Compound	System	Theory	Remark	Binding energy (positive if bound) relative to 2 separate atoms of interstitial H 3.8 Å into the amorphous HfO2 (Fermi level at the CBM of amorphous HfO2) [eV]
missing O atom with 2 H atoms added, near the boundary of amorphous HfO2 on amorphous SiO2	2.0 Å into the amorphous HfO2 from interface 1	r2SCAN	one site in one model; not checked against measurements	-2.09